| Compound | Symmetry | Case | Theory | Result |
|---|---|---|---|---|
| Fe1 Zn12 | No. 204 | - | optB88-vdW | magnetic moment 0.14 μB per atom |
| Br1 Cl2 Cs3 | No. 187 | uniaxial strain ∥ [0001]: +0.8% | PET-OMat-S (machine-learned potential) | E_strained − E_unstrained 0.170 meV per atom; uniaxial stress (+ tensile, − compressive) 0.153 GPa |
| S3 Se1 Si2 | No. 2 | ordered P-1 structure with 50% unlike-atom pairs | rev-vdW-DF2 | volume per atom 25.1 A^3/atom |
| C₆H₄N₂Se | No. 14 | - | HSE06+D3(BJ) | computed lowest direct bandgap 4.377 eV |
| Al1 Mn1 | No. 74 | without spin polarization | DFT-r2SCAN | volume per atom 12.1 A^3/atom |
| Mo1 Nb2 S2 Se4 | No. 156 | - | r²SCAN+rVV10 | cell length a 3.363 Å; c-axis lattice parameter 19.70 Å; crystal density 5.697 g/cc; average nearest-neighbor distance 2.537 Å |
| CaLaCo2Si4 | Amm2 | - | DFT-r2SCAN | volume per atom 17.3 A^3/atom |
| Co4 Sc5 Sn1 | No. 123 | - | DFT-PBEsol | density of electronic states g(E) within roughly 0.2 eV on either side of the Fermi level 0.525 states/eV per atom; spin polarization near E_F 6.21 %; largest local magnetic moment (spin contribution) 0.351 Bohr magnetons; MAE per atom (> 0 for easy axis) 0.001 meV per atom; MAE per unit volume (positive for easy-axis anisotropy) 0.006 MJ/m³; orbital moment of the most magnetic element 0.009 Bohr magnetons |
| BaNa2GeSSe3 | Cmm2 | - | PET-OMAD-S (machine-learned potential) | isotropic shear modulus μ (Hill approximation) 14.71 GPa; Hill Young's modulus E_H 36.53 GPa; maximum zone-centre phonon frequency ω_max of the modelled cell 359.8 cm-1; total energy with respect to the Cm-ordered phase 1.075 meV per atom; Hill-averaged Poisson ratio 0.242; polycrystalline longitudinal elastic wave velocity v_l 3.191 km s⁻¹ |
| Ag1 As2 Au1 K2 Rb2 | No. 6 | same cell size and shape as Rb₂K₂AgAuP₂ | DFT-HSE06 | average nearest-neighbor distance 2.965 Å; mean bond length between the As site and its 2 nearest neighbours 2.510 Å |
| C4 Fe1 N6 | No. 136 | - | DFT-r2SCAN | isotropic shear modulus μ (Hill approximation) 15.47 GPa; Hill Young's modulus E_H 42.90 GPa; C11 48.41 GPa; C12 46.47 GPa; C13 86.07 GPa |
| Co6 Ge2 Sc3 U1 | No. 156 | +1% (0001) biaxial strain | PBEsol+SOC | density of electronic states g(E) within roughly 0.4 eV on either side of the Fermi level 1.082 states/eV per atom; E_strained − E_unstrained 2.455 meV per atom; mean in-plane stress σ_∥ (positive = tensile) 2.806 GPa |